Calculated properties

| Formula | Space group | Method | K0 [GPa] |
|---|---|---|---|
| MnSeO3 | Pnma | r2SCAN+rVV10 | 94 |
| Cu3SiTe4 | I-42m, tetragonal | r2SCAN meta-GGA | 60 |
| Pb5Bi2Se8 | P-3m1, trigonal | r2SCAN+rVV10 | 44 |
| ε-titanium(II) oxide | - | r2SCAN meta-GGA | 234 |
| Mn3Fe2 | R-3m | r2SCAN meta-GGA | 100 |
| In3GeO6 | Cmc21, orthorhombic | r2SCAN meta-GGA | 143 |
| HfTi3 | P63/mmc | r2SCAN+rVV10 | 116 |
| Ag2CdSiTe4 | I-4, tetragonal | r2SCAN+rVV10 | 47 |
| Er2InTe | Cmcm | r2SCAN meta-GGA | 67 |
| HfSnO4 | P2/c, monoclinic | r2SCAN meta-GGA | 198 |
| La18Mn8AgSb36 | C2, monoclinic | r2SCAN meta-GGA | 58 |
| Sc2Te | Pnma, orthorhombic | r2SCAN+rVV10 | 75 |
| TiPo | P63/mmc, hexagonal | r2SCAN meta-GGA | 51 |
| LuAgGe | P-62m, hexagonal | r2SCAN meta-GGA | 98 |
| K3Cu2Br6 | I4/mmm, tetragonal | r2SCAN meta-GGA | 24 |
| Mn11Sn8 | Pnma | r2SCAN meta-GGA | 42 |
| Li4FeNbW2O12 | P1, triclinic | r2SCAN+U | 121 |
| hilgenstockite (TetCP) | - | r2SCAN meta-GGA | 85 |
| RbGe3As3 | Pnma | r2SCAN meta-GGA | 15 |
| Ba3Zr2S7 | I4/mmm | r2SCAN+rVV10 | 67 |
| Ti5VC6 | C2/m, monoclinic | DFT-LDA | 294 |
| Na3Ca3AlSb4 | P63mc, hexagonal | r2SCAN+rVV10 | 34 |
| Ba2TeF2 | I4/mmm, tetragonal | r2SCAN+rVV10 | 45 |
| Zr3GaC2 | P63/mmc, hexagonal | DFT (PBEsol) | 156 |